Calculated properties

PBE+D3(BJ) run on tetragonal Bi2Pd, -3.6% [110] uniaxial strain (remark: doubtful) finished: elastic strain energy = 5.349 meV per atom
DFT (PBEsol) run on K5CuSb2 (R-3m, No. 166), biaxially strained by -2.4% in the (0001) plane (remark: doubtful) finished: harmonic mean of the directional hole effective masses = 1.073 m_0
DFT (PBE) run on HfSi5N8 (I-4, No. 82) (remark: doubtful) finished: harmonic mean of the directional hole effective masses = 1.892 m_0
DFT (PBE) run on CSi2 (P-3m1, No. 164), +0.75% [11-20] uniaxial strain finished: electronic density of states near the Fermi level (within about 0.2 eV) = 0.206 states/eV per atom
vdW-DF-cx run on Sr2ZrSnO6 (I4/m, No. 87), biaxially strained by +1.5% in the (001) plane finished: electron effective mass = 0.49 m_0
DFT (PBEsol) run on niobium arsenide (NbAs) (I4_1md, No. 109), biaxially strained by -2% in the (001) plane finished: minimum optical phonon frequency ω_min at the Γ point (imaginary modes negative) = 150.7 cm-1
DFT-LDA run on Y2InN3 (P-3m1, No. 164) finished: minimum optical phonon frequency ω_min at the Γ point (imaginary modes negative) = 97.06 cm-1
DFT (PBEsol) run on In2AlP2As (P3m1) finished: c33 = 130.3 GPa, c44 = 28.65 GPa, Poisson's ratio (Hill) = 0.290, Vickers hardness HV from an empirical formula = 5.019 GPa, polycrystalline longitudinal sound velocity = 5.029 km/s, transverse elastic wave velocity in the polycrystal = 2.736 km/s